MoRh$_{5}$ (space group P$\bar{6}$2m, #189), at the lattice parameters of MoPd$_{5}$
functional: hybrid DFT (HSE06)
theoretical energy band gap: 0.00 eV